First-principles data

Within transition-state theory on HSE06-D3(BJ)//r2SCAN+rVV10, (diethylamino)trimethylsilane adsorbed on amorphous SiO$_2$ surface bearing 4.1 OH groups per nm² (1.45 nm² surface unit cell) (remark: not checked against measurements; one patch of a glass that a learned potential made; the slab has a lower form) is found to have an activation energy for molecular desorption from the Arrhenius equation at 250 °C of 1.03 eV, a log10(k$_{des}$/s⁻¹) for molecular desorption at 150 °C of 6.6, a log10(k$_{des}$/s⁻¹) for molecular desorption at 250 °C of 8.9, a log10(k$_{des}$/s⁻¹) for molecular desorption at 350 °C of 10.5 and a log10(k$_{des}$/s⁻¹) for molecular desorption at 450 °C of 11.6.
Within transition-state theory on r2SCAN+rVV10, HfCl4 adsorbed on a full inhibitor layer of acetylacetone (enol) (bound by Hacac + NH2* → C5H7O2* + NH3; 3.4 per nm²), less one molecule per cell, on a-Si$_3$N$_4$ slab terminated by NH$_2$ (4.3 nm⁻²) and NH (4.3 nm⁻²) (1.16 nm² surface unit cell) (remark: not checked against measurements; one patch of a glass that a learned potential made; the slab has a lower form; with estimated vibrations) is found to have an activation energy for molecular desorption from the Arrhenius equation at 250 °C of 1.56 eV, a log10 of the prefactor of molecular desorption in s⁻¹ at 250 °C of 18.8, a log10(k$_{des}$/s⁻¹) for molecular desorption at 150 °C of 0.2, a log10(k$_{des}$/s⁻¹) for molecular desorption at 250 °C of 3.8 and a log10(k$_{des}$/s⁻¹) for molecular desorption at 350 °C of 6.2.
MoOCl4 adsorbed on a full inhibitor layer of trimethoxy(propyl)silane (bound by Si(nPr)(OMe)3 → SiC5H13O2* + CH2O* + ½ H2; 2.0 per nm²), less one molecule per cell, on bare Mo(110) (1.54 nm² cell) was studied in transition-state theory on optB88-vdW//r2SCAN+rVV10 (remark: not checked against measurements; its electronic state is in doubt; with estimated vibrations), where its activation energy for molecular desorption from the Arrhenius equation at 400 °C equals 6.07 eV, its log10(k$_{des}$/s⁻¹) for molecular desorption at 250 °C equals -41.0, its log10(k$_{des}$/s⁻¹) for molecular desorption at 400 °C equals -27.9 and its log10(k$_{des}$/s⁻¹) for molecular desorption at 550 °C equals -19.6.
Within transition-state theory on HSE06-D3(BJ)//r2SCAN+rVV10, Mo(CO)6 adsorbed on a full inhibitor layer of 1-octanethiol (bound by OctSH + OH* → C8H17S* + H2O; 4.5 per nm²), less one molecule per cell, on amorphous Al$_2$O$_3$ surface bearing 7.2 OH groups per nm² (1.11 nm² surface unit cell) (remark: not checked against measurements; one patch of a glass that a learned potential made; the slab has a lower form; with estimated vibrations) is found to have an activation energy for molecular desorption from the Arrhenius equation at 250 °C of 0.39 eV, a log10(k$_{des}$/s⁻¹) for molecular desorption at 150 °C of 11.7 and a log10(k$_{des}$/s⁻¹) for molecular desorption at 250 °C of 12.6.